1. F2 adsorbed on chlorinated rutile TiO2(110) with 2.6 terminal and 2.6 bridging Cl per nm², molecular adsorption, coverage 0.87 nm⁻²: HSE06-D3//r2SCAN+rVV10 (remark: not checked against measurements; depends on the slab's thickness; at best metastable, as a reacted form is lower in r2SCAN+rVV10) energy of adsorption, negative when adsorption is favorable -0.06 eV
2. H2O* dissociation to OH* + H* on the Ru/Si termination of CsCl-type RuSi(110), O-precovered at 13.4 nm⁻², 0.97 nm² surface supercell: r2SCAN+rVV10//rev-vdW-DF2 (remark: the same calculation in rev-vdW-DF2 missed its lab check on clean surfaces' barriers; the layer has a lower arrangement that the search missed; the surface itself rearranges; the layer rearranges into a higher form than its reference, and a lower one may exist; may include a further rebuilding of the surface; any barrier to entering the layer is left out) transition-state energy relative to the gas-phase reactant 0.01 eV
3. wet-etch cleavage of the Si-C bond of SiF3-C2H5 by OH⁻ in water (cluster stand-in for an as-deposited or plasma-exposed low-k film), extra explicit waters: 3, etchant: 1 M, mechanism: associative, path: alternative to the lowest found: ωB97M-V/C-PCM//B3LYP-D4 (remark: this method missed its lab check) Gibbs free energy barrier at 25 °C (largest rise from the reactants or any preceding minimum) 144.3 kJ mol⁻¹
4. N at the symmetric Σ9 (114)[1-10] tilt GB in Rh (fcc), interstitial dopant, areal concentration 0.82×10¹⁸ m⁻²: r2SCAN + Landauer transport (remark: this method missed its lab check on pure metals' clean boundaries; may not be converged) ΔRA relative to the clean boundary 0.050 fΩ m², areal resistance 0.460 fΩ m², ⟨R⟩, average electron reflection probability 52.2 %, Landauer–Büttiker conductance per unit area 1.135 ×10¹⁵ S/m²
5. beta-gallium(III) oxide in C2/m, (F_{O}–Li_{Ga}) defect complex, charge 0, spin 1/2, on the Ga site with 4 O at a mean 1.84 Å and the O site with 3 Ga at a mean 1.91 Å, about C1 symmetry, nucleus: Ga with 4 O at 1.83 to 1.86 Å, 3.33 Å from the atom with the most spin: HSE06 (remark: the isotropic part lacks core polarization) ⁶⁹Ga principal hyperfine coupling constant (smallest in magnitude) -13.4 MHz, intermediate-magnitude principal value of the ⁶⁹Ga hyperfine tensor -14.7 MHz, ⁶⁹Ga principal hyperfine coupling constant (largest in magnitude) -14.9 MHz
6. transition state of the gas-phase ligand exchange W((CH3)3CN)2(N(CH3)2)2 + SiH2Cl2 → W((CH3)3CN)2(N(CH3)2)Cl + SiH2ClN(CH3)2, reaction path with 2S+1 = 1: ωB97X-D3(BJ) forming Si–N bond length 1.92 Å, Mayer bond index for the forming Si-N bond 0.79
7. a shorted capacitor of polar (Pca21) Hf0.5Zr0.5O2 (001) between N-ended TiN(111) electrodes, 8 cation planes thick, ordered alloy, rock-salt TiN strained to fit the film, abrupt single-domain model, polarization counted from cubic fluorite, with 1/2 O added and 1/2 H added for each outermost cation at its top interface, polarized toward the top interface, planes counted from the interface that the polarization points away from: r2SCAN+rVV10 (remark: not checked against measurements; an electrode reconstructed) mean net Bader charge on the cations of cation layer 1 2.62 e, mean net Bader charge on the cations of cation layer 2 2.67 e, mean net Bader charge on the cations of cation layer 3 2.67 e, mean net Bader charge on the cations of cation layer 4 2.67 e, mean net Bader charge on the cations of cation layer 5 2.67 e, mean net Bader charge on the cations of cation layer 6 2.67 e
8. interstitial C at the coincidence interface of tetragonal MoSi2(110) with O-terminated α-quartz SiO2(0001), 1 solute per 1.59 nm², 9:7 surface unit cell match, twist angle 19°, SiO2 strain 4.4% and 4%: PBEsol (remark: the same calculation in r2SCAN missed its lab check; an idealized interface, with no sites tried inside the SiO2; the partner has distorted; the conductor would break within itself first; the fracture surfaces are metastable; the bare oxygen-rich face may have a lower form) free-surface minus interface segregation energy per solute atom (Rice-Wang, negative = embrittling), with the solute on the MoSi2 fracture surface -0.09 eV